- Mg3CdF8 (Immm): optB86b-vdW (remark: doubtful: it includes the strain energy of another functional's geometry) energy of mixing from MgF2 and CdF2 in the P42/mnm structure 25.93 meV/atom